With r2SCAN, we obtain for a Ga atom (bonded to 4 O; 3.42 Å from the defect) at an O vacancy (charge +2; the missing O was bonded to 1 In and 3 Zn; nearest metals Zn at 2.0 Å, Zn at 2.1 Å, In at 2.3 Å, Zn at 2.6 Å and In at 3.2 Å) in InGaZnO4 (amorphous) (remark: such values missed their lab check; a learned potential made the glass) a C_Q(⁷¹Ga) of -18.7 MHz and an asymmetry ηQ of the quadrupole coupling tensor of 0.84.